Sr2MgGa7 (C222) by optB86b-vdW (remark: doubtful: it includes the strain energy of another functional's geometry) → mixing energy relative to SrGa4 and SrMg4 in the I4/mmm structure -43.22 meV atom⁻¹